Computed values

Compound	Symmetry	System	Functional	Remark	Result
reaction MoI4* + SiI3* → MoI3* + SiI4* on Mo/Si-terminated tetragonal MoSi2(110)	-	-	rev-vdW-DF2	this method missed its lab check; close to its periodic image, so may depend on the cell's size; no saddle was found on the path; the top lies below the separated reactants or products	barrier along the proposed path, relative to the separately adsorbed reactants 1.03 eV
rhombohedral LaAlO3	R-3c	Mg on Al's site next to a vacancy of O, in its lowest form at each charge	HSE06 hybrid DFT	rough, as the host's stress is far from linear; the supercell may bias an open shell's anisotropy; not checked against measurements	defect level E(0/-1) − Ev, hydrostatic strain with ΔV/V₀ = -1.5% 4.138 eV; defect level E(0/-1) − Ev, hydrostatic strain with ΔV/V₀ = +1.5% 4.127 eV; thermodynamic transition level ε(0/-1) relative to the valence band maximum under +2% biaxial strain in the (001) plane 4.048 eV; (0/-1) charge transition level above the VBM at -1% strain under uniaxial stress along [100], most favorable defect orientation 4.048 eV; (0/-1) charge transition level above the VBM at +1% strain under uniaxial stress along [100], most favorable defect orientation 4.085 eV
Rh(111) (clean)	-	band of the antisymmetric C-H stretch of CH3 bonded to N (2 modes per cell) at the reacting site before the step NMe2* + H* → HNMe2 (earlier: HNMe2 dissociates at a bond to H), 1.0 nm² surface cell	DFT (PBEsol)	such values missed their lab check in r2SCAN+rVV10	harmonic vibrational frequency (intensity-weighted average) 2980 cm^-1
AlN	-	(Zr_{Al} + O_{N}) complex, charge -1, spin 1/2, about Cs symmetry, nucleus: O with 3 Al at 1.78 to 1.96 Å and 1 Zr at 2.11 Å, part of the defect, 2.11 Å from the atom with the most spin	DD-PBE0 on HSE06 geometries	-	¹⁷O hyperfine coupling (Axx + Ayy + Azz)/3 5.62 MHz; electron–nuclear dipolar coupling constant T for ¹⁷O (A∥ = A_iso + 2T) -1.67 MHz; integrated spin magnetization in the atom's Voronoi volume 0.009 electrons
monoclinic (P21/c) Hf0.5Zr0.5O2 with Sc on 12.5% of the cation sites and Mo on 6.25% of the cation sites	-	stress-free, one quasi-random Hf13Zr13Sc4Mo2O64 cell	DFT-LDA	not checked against measurements	relative energy with respect to the ferroelectric Pca2_1 phase -50.5 meV per formula unit
SiH4 on Si-terminated Mo3Si(110) with 3.7 preadsorbed PF3 per nm²	-	supercell area of 1.35 nm²	r²SCAN+rVV10//rev-vdW-DF2	the same calculation in rev-vdW-DF2 missed its lab check on clean surfaces; the layer rearranges into a higher form than its reference, and a lower one may exist	Ead (negative = bound) -1.17 eV; adsorption energy penalty vs. the clean surface (positive = weaker binding) 0.35 eV
CH3 on PF3-precovered Ir(111) (2.9 PF3/nm²)	-	supercell area of 1.03 nm²	RPBE//rev-vdW-DF2	the same calculation in rev-vdW-DF2 missed its lab check on clean surfaces	Ead (negative = bound) -1.74 eV; adsorption energy penalty vs. the clean surface (positive = weaker binding) -0.05 eV
oxygen interstitial near the heterointerface of an amorphous La2O3 film on amorphous SiO2	-	2.0 Å into the amorphous SiO2 from interface 1, bonded to 1 La + 1 O + 1 Si at charge 0, bonded to 2 Si at charge -2	r2SCAN meta-GGA	one site in one model; includes a wider rearrangement of the stack; the defect moves or rebonds away from this site; not converged with the cell's size; its depth differs with its charge; the same calculation in HSE06 missed its lab check	effective U for charge state -1 -1.61 eV
elementary step *ScI2 → *ScI + *I over Sc/Si-terminated ScSi(010) (lattice parameters ordered c < a < b)	-	-	rev-vdW-DF2	this method puts whole depositions too far uphill	ΔrE for separately adsorbed species 0.62 eV
shorted metal-ferroelectric-metal structure of Pca2_1 Hf0.5Zr0.5O2(001) with W(110) as top and bottom electrodes	-	8 cation monolayers, chemically ordered alloy, epitaxially strained bcc W, ideal abrupt monodomain, nonpolar reference cubic fluorite, Ta substituted for the electrode metal in the plane next to the film at the top interface	LDA on r²SCAN+rVV10 geometries	not checked against measurements	change in mean electron barrier of both interfaces on polarization reversal (Pup − P_down) -0.22 eV; areal energy difference ΔE/A (polarised up minus polarised down) 0.55 J/m2
cubic BN	-	(V_{N} + Mg_{B}) complex, net charge +2 e	r2SCAN meta-GGA	-	mean Bader charge on 3 B atoms at 2.2 Å from the defect centre 2.13 e; mean Bader charge on 3 N atoms at 2.3 Å from the defect centre -2.21 e; mean Bader charge on 6 N atoms at 2.6 Å from the defect centre -2.19 e; mean Bader charge on 3 N atoms at 3.0 Å from the defect centre -2.19 e
Mn transport along the coincidence interface of Cu(111) with TaN(0001) of WC type, Ta-terminated	-	near-coincidence 4:3 cell, rotated through 30°, TaN layer under -0.6% and -0.6% in-plane strain	r2SCAN meta-GGA	this method missed its lab check; an idealized interface	segregation energy, E_seg, with respect to the most stable bulk site in Cu (negative for attraction) -0.02 eV